Within TPSS, zirconium niobium titanium germanide (ZrNb3Ti2Ge4) in Amm2, no. 38 (remark: doubtful: it includes the strain energy of another functional's geometry) is found to have a mixing enthalpy with respect to P4/mbm Zr2TiGe2 and P4/mbm Nb2TiGe2 of -2.467 meV atom⁻¹.